Simulation summary

Q: What does DD-PBE0 give for a single N2 molecule in an interstitial position in amorphous InGaZnO4 cooled from the melt at 270 K/ps (mean over sites beside voids, Fermi level at the conduction band minimum, against N2 gas) (remark: a learned potential made the glass; not checked against measurements; without dispersion)?
A: The ΔE_f (charge 0) is 0.80 eV.

Q: What does ωB97M-V//r2SCAN+rVV10 give for the reaction Li* + F* + 2 NH3(g) → Li vacancy + LiF(NH3)2(g) at a top Li atom (originally bonded to 5 F) on LiF(100) surface (1.18 nm² cell) (remark: not checked against measurements)?
A: The ΔE_rxn per atom removed (overall reaction) is 2.46 eV.

Task: estimate the r²SCAN result for interstitial O in amorphous In-Ga-Zn oxide (In:Ga:Zn = 3:1:1) (at a site where it rests at charge 0 as a peroxide ion, with O bonded to In at 2.23 Å, In at 2.26 Å, and O bonded to In at 2.08 Å, Ga at 2.14 Å, Fermi level at the conduction band minimum, against ½O2) (remark: a learned potential made the glass; not checked against measurements, and a related check on crystals missed; one site in one model).
Answer: ΔE_f (charge 0) 0.37 eV and ΔE_f (charge -2) 0.22 eV

Q: What does RPBE//rev-vdW-DF2 give for the reaction SiCl2I2* → SiCl2I* + I* on Mo/Si-terminated tetragonal MoSi2(110) (remark: the barrier may be too low, as DFT didn't follow the whole path)?
A: The intrinsic activation energy of the surface step, from the adsorbed reactant is 0.25 eV and the transition-state energy relative to the gas-phase reactant is -0.90 eV.

Q: What does PBEsol give for Heusler SnNbNi2 (r2SCAN structure) (remark: the lattice has imaginary phonons at 295 K in one or more functionals)?
A: The ρ₀ × λ, isotropic constant electron mean free path is 11.1 ×10⁻¹⁶ Ω m².

Q: What does LAK on r2SCAN geometries give for a hydroxyl's O at interstitial H (charge +1) in amorphous In-Ga-Zn oxide (In:Ga:Zn = 4:2:3) (remark: such values missed their lab check; a learned potential made the glass; some sites aren't minima in HSE06; some sites include a lasting rearrangement of the glass)?
A: The site-averaged magnitude of C_Q for ¹⁷O (23 sites) is 5.44 MHz, the ¹⁷O C_Q magnitude (min of 23 sites) is 3.60 MHz, the largest absolute ¹⁷O NQCC (C_Q) of 23 oxygen sites is 7.01 MHz, the SD (1σ) of abs(C_Q) for ¹⁷O over 23 sites is 1.06 MHz, the ¹⁷O NMR quadrupolar coupling magnitude abs(C_Q), averaged over the 6 sites with 2 O–In and 1 O–Zn bonds each is 5.01 MHz and the size of the quadrupole coupling C_Q of ¹⁷O (mean over the 3 sites where it's bonded to 3 In) is 6.15 MHz.

Q: What does r2SCAN on r2SCAN+rVV10 geometries give for a surface Ru atom (bonded to H and 9 Ru, and to O of the adsorbate; level with the adsorbate-free surface's top heavy atom; one of 3 alike) beside adsorbed atomic O on 1 ML H(fcc)/Ru(0001) (coverage 0.99 per nm²) (remark: at best metastable, as a reacted form is lower; a bond of the surface opens)?
A: The Bader charge on Ru in the ground state is 0.34 e and the Q_Bader of Ru (final state, incl. core-hole charge) is 0.01 e.

Task: estimate the r2SCAN+rVV10 on rescaled rev-vdW-DF2 geometries result for one aluminum atom incorporated in MnP-type RhSi at the rhodium lattice site 0.5 Å below the (011) surface terminated by silicon (axes b < a < c) (remark: the same calculation in rev-vdW-DF2 missed its lab check on pure metals).
Answer: Al-for-Rh substitution energy vs. solid aluminum and rhodium 1.56 eV and segregation energy relative to the equivalent site 3.3 Å below the surface (negative if this site is favored) 0.01 eV

Q: What does HSE06 on r2SCAN geometries give for C-substituted GaAs (F-43m, 3.7% C occupancy on the Ga site, 8.1×10²⁰ cm⁻³) (periodic array of neutral dopants, at the undoped r2SCAN lattice, no spin-orbit coupling) (remark: not checked against measurements)?
A: The calculated host bandgap before doping is 1.318 eV.

Q: What does r²SCAN give for an O atom (bonded to 3 In and 1 Zn; 3.16 Å from the defect) at interstitial H (charge +1; as a hydroxyl; nearest metals Zn at 2.4 Å, In at 2.5 Å, Zn at 2.6 Å, In at 2.7 Å and Zn at 2.7 Å) in amorphous ternary oxide containing indium and zinc in a mole ratio of 1 to 1 (remark: not checked against measurements; a learned potential made the glass; includes a lasting rearrangement of the glass; without the cell's charged background, about 0.2 eV higher per unit of positive charge; with the core hole its sign may differ)?
A: The O 1s binding energy shift in the initial-state approximation, relative to the O mean in the pristine film is 0.57 eV and the initial-state O 1s core-level binding energy shift relative to the same atom in the defect-free structure is 0.09 eV.

Task: estimate the r2SCAN on an unrelaxed geometry taken from a crystal result for gaseous Ru(C9H15O2)3 (C9H15O2 has SMILES CCCCC(C(C)=O)=C(C)[O-]) (from the crystal with space group P-1, 2 formula units per primitive cell, hypothetical packing copied from the Co analogue).
Answer: energy of the S = 3/2 state relative to the S = 1/2 state 179 kJ/mol

Task: estimate the transition-state theory with Eckart tunneling on PW6B95-D3(BJ)//ωB97X-D3(BJ) result for Co(CH2CHCH2)(CO)3 + CH3OH → Co(CH3O)(CO)3 + CH3CHCH2 (gas-phase protonolysis) (remark: the same calculation in ωB97M-V missed its lab check on rates; needs a change of spin, so may be far slower).
Answer: log10 k (k in cm³ molecule⁻¹ s⁻¹, 100 °C, triplet path, high-pressure limit) -26.2, log10 k (k in cm³ molecule⁻¹ s⁻¹, 200 °C, triplet path, high-pressure limit) -23.3, log10 k (k in cm³ molecule⁻¹ s⁻¹, 300 °C, triplet path, high-pressure limit) -21.4 and log10 k (k in cm³ molecule⁻¹ s⁻¹, 400 °C, triplet path, high-pressure limit) -20.0

Q: What does HSE06 at r2SCAN's lattice give for the H_i–Ta_Zr pair in monoclinic ZrO2 (charge 0, C1 symmetry, local vibrational mode: the 2nd highest of 3)?
A: The harmonic wavenumber is 1263 cm-1.

Q: What does LAK ΔSCF on r2SCAN geometries give for an In atom (neighbours O at 2.09, 2.15, 2.21, 2.30 and 2.49 Å; H at 1.75 Å; nearest metal In at 3.12 Å; 1.75 Å from the defect) at interstitial H (charge -1; as H on metal; nearest metals In at 1.8 Å, In at 2.3 Å, In at 2.5 Å, In at 2.5 Å and In at 3.2 Å) in amorphous In2O3 (a-In2O3) (remark: not checked against measurements; a learned potential made the glass; usually not the lowest form at this charge; without the cell's charged background, about 0.2 eV higher per unit of positive charge)?
A: The In 3d core-level shift (CLS) from the mean In binding energy in the pristine film is -0.27 eV.

Q: What does transition-state theory on ωB97M-V//r2SCAN+rVV10 give for the reaction [C6H6N]* + Mo(MeCp)(CO)2(NO) → [C6H6N]Mo(MeCp)(CO)(NO)* + CO (Mo(MeCp)(CO)2(NO) = dicarbonyl(methylcyclopentadienyl)(nitrosyl)molybdenum) at a full inhibitor layer of aniline (bound by aniline + OH* → C6H6N* + H2O; 4.5 per nm²) on a-Al2O3 slab with 7.2 surface OH per nm² (1.11 nm² cell, gas at 10 Pa) (remark: not checked against measurements; from a constrained structure, not a true saddle; one patch of a glass that a learned potential made; the slab has a lower form; with estimated vibrations)?
A: The Arrhenius activation energy for reaction from the adsorbed state (250 °C) is 4.44 eV, the log10(k/s⁻¹) from the adsorbed state at 250 °C is -31.4 and the log10 of the reaction probability at 250 °C is -43.9.

Task: estimate the r2SCAN+rVV10 result for the reaction ZrCl3* + F* + SiCl4(g) → ZrCl4* + SiFCl3(g) at a top Zr atom (originally bonded to 6 F) on non-crystalline ZrF4 (1.39 nm² cell) (remark: not checked against measurements; a state may be metastable; one site of one small amorphous model).
Answer: ΔE_uptake of the ligand 0.13 eV

Q: What does r2SCAN ΔSCF on r2SCAN+rVV10 geometries give for a Cl atom (in AlCl2; bonded to Al; accepting an H bond from O; one of 2 alike) of the adsorbed product of the step O-H* + AlCl3 → O-AlCl2* + HCl on α-cristobalite SiO2(101) surface with 4.9 single silanol groups per nm² (coverage 0.61 per nm²) (remark: not checked against measurements; the product may have lower forms)?
A: The E_B(Cl 2p3/2) − E_B(Cl 2p3/2, Cl bonded to Al in AlCl3 gas) is -1.31 eV, the Cl 2p3/2 initial-state shift vs. Al-bound Cl in AlCl3(g) is -0.66 eV and the electronic relaxation part of the chlorine 2p3/2 XPS shift, referenced to Cl attached to Al in AlCl3 vapour is -0.65 eV.

Q: What does RPBE//r2SCAN+rVV10 give for a rearranged form of bare monoclinic HfO2(001), after replacing 2.8 O per nm² by S (1.05 nm² cell)?
A: The change in the vacuum level from the unmodified surface, with potentials aligned deep in the slab is 0.54 eV.

Task: estimate the harmonic transition-state theory on optB88-vdW//rev-vdW-DF2 result for the dissociation of adsorbed CH2C(O)CHC(CH)O into adsorbed CH2C(O)CHC(C)O and H on Co(0001) (remark: the same calculation in rev-vdW-DF2 missed its lab check on barriers).
Answer: base-10 logarithm of the forward reaction rate constant in s⁻¹ at 200 °C 7.1, base-10 logarithm of the forward reaction rate constant in s⁻¹ at 300 °C 8.2, base-10 logarithm of the forward reaction rate constant in s⁻¹ at 400 °C 9.0 and common logarithm of the rate constant of the back reaction in s⁻¹ per site, at 300 °C and unit coverages 8.6

Q: What does harmonic transition-state theory on r2SCAN+rVV10//rev-vdW-DF2 give for the dissociation of adsorbed CH3CCC(CH3)O into adsorbed CH3CCCCH3 and O on Mo(110) (remark: the same calculation in rev-vdW-DF2 missed its lab check on barriers)?
A: The base-10 logarithm of the forward reaction rate constant in s⁻¹ at 200 °C is 10.5, the base-10 logarithm of the forward reaction rate constant in s⁻¹ at 300 °C is 11.0, the base-10 logarithm of the forward reaction rate constant in s⁻¹ at 400 °C is 11.3, the common logarithm of the rate constant of the back reaction in s⁻¹ per site, at 300 °C and unit coverages is -2.8 and the log10 of the probability of reaction per surface impingement from the gas at 300 °C is 0.0.

Q: What does HSE06 give for an Al_Ti center in rutile (TiO2) (charge +1, spin 1, about Cs symmetry, nucleus: Ti with 6 O at 1.83 to 2.15 Å, 2.15 Å from the atom with the most spin)?
A: The ⁴⁷Ti Fermi contact term a_iso is 3.06 MHz, the dipolar hyperfine constant T for ⁴⁷Ti (A∥ = a_iso + 2T) is -0.08 MHz, the nuclear quadrupole coupling constant C_Q of ⁴⁷Ti is 21.9 MHz, the quadrupolar asymmetry parameter η_Q is 0.76, the net spin within the atom's Voronoi cell is -0.033 electrons and the s contribution to the site's PAW-sphere spin magnetisation is -0.002 electrons.

Task: estimate the transition-state theory on r2SCAN+rVV10 result for the etch step (*Si)2SiCl2 → the surface without it + SiCl2(g) (SiCl2 leaving; once the site has reacted with 1 HCl) on Si(111) capped by a monolayer of H, one on each topmost Si (1.15 nm² cell) (remark: this method missed its lab check on barriers; the products lie above the transition state; the saddle may be that of another motion).
Answer: log10(k [s⁻¹]) of the activated step at 25 °C -32.1, log10(k [s⁻¹]) of the activated step at 250 °C -11.7 and log10(k [s⁻¹]) of the activated step at 600 °C -0.9

Q: What does HSE06 give for interstitial C in β-Si3N4 (space group P63/m) (net spin 1 μB at charge +3 and 0 μB at charge +2, in a metastable form at charge +2) (remark: such barriers missed their lab check, and real ones can be far lower)?
A: The Marcus barrier height for electron trapping at the defect with charge +3 is 2.07 eV, the classical activation energy for hole capture at charge +2, from the CC diagram is 0.18 eV and the non-radiative hole-capture barrier by Marcus theory, starting from charge state +2 is 0.16 eV.

Task: estimate the r2SCAN ΔSCF result for an Ir_i center in alpha-GaN (charge +1, atom: Ga with 3 N at 1.88 to 2.12 Å and 1 Ir at 2.29 Å, 2.3 Å from the defect) (remark: such values missed their lab check, which had only other elements).
Answer: ΔBE(Ga 2p) vs. defect-free bulk 0.62 eV, Ga 2p initial-state CLS vs. defect-free bulk 0.94 eV and final-state term of the Ga 2p CLS (referenced to the defect-free bulk) -0.32 eV

Q: What does r2SCAN on HSE06 geometries give for the N_C–B_C pair in 4H-SiC (4H polytype, charge +1, spin 1/2, on the hexagonal site of C and the quasi-cubic site of C, about C1 symmetry, nucleus: Si with 3 C at 1.87 to 1.91 Å and 1 B at 1.98 Å, 1.98 Å from the atom with the most spin) (remark: the isotropic part lacks core polarization)?
A: The ²⁹Si Fermi contact term is 1.27 MHz and the silicon-29 dipolar hyperfine coupling constant (A∥ − A_iso)/2 is -9.61 MHz.

Q: What does RPBE//rev-vdW-DF2 give for an adlayer of acac on Rh(111) (1.01 nm² cell, acac: acetylacetonate) (remark: not checked against measurements)?
A: The average formation energy per adsorbate at a coverage of 1.0 nm⁻², relative to gas-phase CH4, H2O and H2 is 6.76 eV, the average formation energy per adsorbate at a coverage of 2.0 nm⁻², relative to gas-phase CH4, H2O and H2 is 6.79 eV, the average formation energy per adsorbate at a coverage of 3.0 nm⁻², relative to gas-phase CH4, H2O and H2 is 7.15 eV, the average formation energy per adsorbate at a coverage of 4.0 nm⁻², relative to gas-phase CH4, H2O and H2 is 7.89 eV and the average formation energy per adsorbate at a coverage of 5.0 nm⁻², relative to gas-phase CH4, H2O and H2 is 7.90 eV.

Task: estimate the HSE06 on r2SCAN+rVV10 geometries result for the (10-10)-oriented 180° domain wall in Al0.926Mg0.037Ti0.037N with the wurtzite structure (the zigzag inversion boundary IDB*, one random arrangement of 216 sites) (remark: not checked against measurements).
Answer: DW energy 225 mJ/m² and average barrier to domain-wall displacement by one step with the wall constrained to stay planar 476 mJ/m²

Task: estimate the LC-ωPBE-D3(BJ)/SMD//B3LYP-D4 with no outer waters result for the aqueous conversion of [Mn(C2H2N3)(H2O)5]⁺ (octahedral, sextet, ligand bound by 1 ring N) to [Mn(C2H2N3)(H2O)4]⁺ (trigonal bipyramidal, sextet, ligand bound by 1 ring N) (balanced by liquid water; ligand, in any protonation state: 1,2,4-triazole) (remark: not checked against measurements).
Answer: ΔG⦵ at 25 °C 6.8 kJ mol⁻¹

Q: What does r2SCAN-D4//ωB97X-D3(BJ) give for the gas-phase dissociative electron attachment e⁻ + SbF2Br → SbF2⁻ + Br (remark: not checked against measurements)?
A: The thermochemical threshold E_th(0 K) is 1.85 eV.

Task: estimate the PBE0-D3(BJ)/SMD//B3LYP-D4 result for Si–O bond cleavage in Si(OH)F2-OSiH3 (SiO2 cluster model) by two HF molecules in aqueous solution (3 further explicit waters, etchant at 1 mol/L, its parts already together, associative path) (remark: this method missed its lab check; a structure keeps a stray imaginary mode).
Answer: G_rel of the 3rd intermediate (adduct, T = 25 °C, zero at isolated reactants) 16.5 kJ mol⁻¹

Task: estimate the r2SCAN with HSE06 band edges result for Cu on Y's site in cubic Y2O3 (space group Ia-3) (on the 8a site with 6 O neighbours at a mean 2.28 Å) (remark: the carriers may be the host's own; a charge may not be stable; this method missed its lab check).
Answer: q_max (stable charge states) 2 e

Task: estimate the DD-RSH-CAM + a hydrogenic model with r2SCAN's band mass result for a B_N center in wurtzite InN (space group P63mc, no. 186) (remark: an unsure finite-size correction; this method missed its lab check).
Answer: (2+/+) CTL above the VBM 0.66 eV, (2+/+) CTL below the CBM 0.02 eV, (+/0) CTL above the VBM 0.68 eV and (+/0) CTL below the CBM 0.00 eV